At the r2SCAN+rVV10 level, Y15Bi4Mg5AsSe15 in Pmm2 shows a B_0 of 73 GPa.

At the r2SCAN+rVV10 level, CsPbAs in P6_3mc shows a B_0 of 25 GPa.

At the DFT-r2SCAN level, CaTiTa3V2Co2Ru4Sb7 in R3m shows a B_0 of 132 GPa.

At the DFT-PBEsol level, Nb2ZnN in P63/mmc shows a B_0 of 181 GPa.